With r2SCAN meta-GGA, we obtain for an O atom (bonded to 4 Zn at 1.91 to 2.07 Å) in a-InGaZnO4 (defect-free, melt-quenched sample 6) (remark: such values missed their lab check; a learned potential made the glass) a C_Q(¹⁷O) of 2.79 MHz and an EFG tensor asymmetry of 0.79.